r2SCAN gives neutral Ga$_\text{i}$ in tetragonal Y-Pd-Ga compound Y$_{2}$PdGa$_{7}$ (P4mm) (30-atom cell) a density of electronic states g(E) within roughly 0.4 eV on either side of the Fermi level of 0.311 states/eV per atom.